Simulation summary

With r2SCAN meta-GGA, we obtain for Al₂CuS₃I [Cm] (+4.5% uniaxial strain along [100], other dimensions held) a calculated energy gap of 1.89 eV. With r2SCAN+rVV10, we obtain for SiSb₄Te₇ [P3̄m1] a calculated energy gap of 0.26 eV.